According to rigid-ion Morse (force field), Al₂O₃ (aluminum(III) oxide) (R3m, #160) (-2.4% [0001] uniaxial strain) has a lowest optical phonon at the zone centre (negative if imaginary) of 221.5 cm⁻¹.
At the SevenNet-0 (machine-learned potential) level, ordered Rb₀.₅Na₀.₅HO (Pm, #6) shows a lowest optical phonon at the zone centre (negative if imaginary) of 71.24 cm⁻¹.
At the PET-OMat-S (machine-learned potential) level, CoCuNiPt (Pmmm, #47) shows a lowest optical phonon at the zone centre (negative if imaginary) of 127.5 cm⁻¹.
At the SevenNet-0 (machine-learned potential) level, CoGe₄NiRu₂ (R-3m, #166) (remark: doubtful: it relaxed to a cell whose proportions differ from the given one's by over 8%) shows a lowest optical phonon at the zone centre (negative if imaginary) of -87.23 cm⁻¹.
According to MACE-MPA-0 (machine-learned potential), FHZr₂ (P-4m2, #115) (remark: doubtful: it relaxed to a cell whose proportions differ from the given one's by over 8%) has a lowest optical phonon at the zone centre (negative if imaginary) of 115.2 cm⁻¹.
At the MACE-MPA-0 (machine-learned potential) level, In₆NSb₅ (P31m, #157) shows a lowest optical phonon at the zone centre (negative if imaginary) of 41.83 cm⁻¹.
At the SevenNet-l3i5 (machine-learned potential) level, an ultrathin sheet of AsSbSe₃ shows a lowest optical phonon at the zone centre (negative if imaginary) of 38.02 cm⁻¹.
According to PET-MAD-S 1.6 (machine-learned potential), AgCuIn4 (I422) (+1% uniaxial strain along [001]) has a lowest optical phonon at the zone centre (negative if imaginary) of 49.14 cm⁻¹.
At the SevenNet-l3i5 (machine-learned potential) level, AlZr (P4/mmm, #123) shows a lowest optical phonon at the zone centre (negative if imaginary) of 238.2 cm⁻¹.
At the PET-MAD-S 1.6 (machine-learned potential) level, In2GaAs3 (Imm2) shows a lowest optical phonon at the zone centre (negative if imaginary) of 57.94 cm⁻¹.
At the SevenNet-l3i5+D3(BJ) (machine-learned potential) level, In4Te5O (Cm) shows a lowest optical phonon at the zone centre (negative if imaginary) of 25.32 cm⁻¹.
At the SevenNet-0 (machine-learned potential) level, O₃Sc₄Se₃ (P2/m, #10) shows a lowest optical phonon at the zone centre (negative if imaginary) of -96.13 cm⁻¹.
According to GGA-PBEsol, AgI₃Na₂ (P-3m1, #164) (+1.6% biaxial strain in (0001), no Poisson relaxation) has a lowest optical phonon at the zone centre (negative if imaginary) of 37.28 cm⁻¹.
According to GGA-PBE, ordered CuIn₀.₅Ga₀.₅O₂ (P-3m1, #164) has a lowest optical phonon at the zone centre (negative if imaginary) of 47.35 cm⁻¹.
According to GGA-PBEsol, hcp elemental rhodium (at a pressure of 3 GPa) has a lowest optical phonon at the zone centre (negative if imaginary) of 162.1 cm⁻¹.
According to SevenNet-l3i5 (machine-learned potential), hcp cobalt metal (-4.5% biaxial strain in (0001), no Poisson relaxation) has a lowest optical phonon at the zone centre (negative if imaginary) of 158.5 cm⁻¹.